Calculations on P4/nmm BaHCl(001) on P42/nmc HfO2(001) with r2SCAN+rVV10 with HSE06 band edges yield a barrier height for holes going from the film to the substrate of 2.25 eV and a barrier height for electrons going from the substrate to the film of 0.380 eV. Calculations on tetragonal BaSe3(100) covered by tetragonal BaTiO3(110) with r2SCAN+rVV10 with HSE06 band edges yield a barrier height for holes going from the film to the substrate of -1.79 eV and a barrier height for electrons going from the substrate to the film of -0.363 eV. With r2SCAN+rVV10 with HSE06 band edges, we obtain for I-42d CuBSe2(110) on Fm-3m SrO(100) a barrier height for holes going from the film to the substrate of -0.183 eV and a barrier height for electrons going from the substrate to the film of -2.61 eV. Calculations on R-3m NaInSe2(10-14) on P-4m2 InGaAs2(100) [zincblende (110)] with r2SCAN+rVV10 with HSE06 band edges yield a barrier height for holes going from the film to the substrate of -1.49 eV and a barrier height for electrons going from the substrate to the film of -0.270 eV. Calculations on TiO2(110) (P4_2/mnm) covered by orthorhombic BaZnF4(010) with r2SCAN+rVV10 with HSE06 band edges yield a barrier height for holes going from the film to the substrate of -2.06 eV and a barrier height for electrons going from the substrate to the film of 1.73 eV. Calculations on cubic AlP(110) covered by tetragonal CuGaSe2(110) with r2SCAN+rVV10 with HSE06 band edges yield a barrier height for holes going from the film to the substrate of 0.666 eV and a barrier height for electrons going from the substrate to the film of -0.236 eV. With r2SCAN+rVV10 with HSE06 band edges, we obtain for trigonal CaZn2As2(10-11) covered by cubic InP(110), fit 3 a barrier height for holes going from the film to the substrate of -0.864 eV and a barrier height for electrons going from the substrate to the film of -0.695 eV. With r2SCAN+rVV10 with HSE06 band edges, we obtain for tetragonal GeO2(100) covered by cubic BaZrO3(100) a barrier height for holes going from the film to the substrate of 1.37 eV and a barrier height for electrons going from the substrate to the film of 2.30 eV. With r2SCAN+rVV10 with HSE06 band edges, we obtain for P-6m2 GaSe(0001) on P42/mnm TiO2(110) a barrier height for holes going from the film to the substrate of 2.48 eV and a barrier height for electrons going from the substrate to the film of 0.882 eV. With r2SCAN+rVV10 with HSE06 band edges, we obtain for tetragonal HfGeO4(001) covered by rhombohedral ScBO3(10-14) a barrier height for holes going from the film to the substrate of 0.312 eV and a barrier height for electrons going from the substrate to the film of 0.387 eV. Calculations on orthorhombic ScAlN2(110) [wurtzite (10-10)] covered by monoclinic ZnWO4(010) with r2SCAN+rVV10 with HSE06 band edges yield a barrier height for holes going from the film to the substrate of -2.47 eV and a barrier height for electrons going from the substrate to the film of -2.34 eV. With r2SCAN+rVV10 with HSE06 band edges, we obtain for cubic Ge(111) covered by rhombohedral Cs2O(0001) a barrier height for holes going from the film to the substrate of -0.409 eV and a barrier height for electrons going from the substrate to the film of 1.19 eV. Calculations on tetragonal PtS(112) covered by orthorhombic BaCu4S3(010) with r2SCAN+rVV10 with HSE06 band edges yield a barrier height for holes going from the film to the substrate of 0.365 eV and a barrier height for electrons going from the substrate to the film of -0.335 eV. With r2SCAN+rVV10 with HSE06 band edges, we obtain for tetragonal MgGeP2(100) covered by hexagonal ZnO(11-20) a barrier height for holes going from the film to the substrate of -1.72 eV and a barrier height for electrons going from the substrate to the film of -1.29 eV. Calculations on cubic GeTe(111) covered by trigonal SrMg2Bi2(0001) with r2SCAN+rVV10 with HSE06 band edges yield a barrier height for holes going from the film to the substrate of 0.151 eV and a barrier height for electrons going from the substrate to the film of 0.434 eV. Calculations on tetragonal InGaP2(100) [zincblende (110)] covered by hexagonal SrAgP(10-10) with r2SCAN+rVV10 with HSE06 band edges yield a barrier height for holes going from the film to the substrate of 0.986 eV and a barrier height for electrons going from the substrate to the film of 0.149 eV.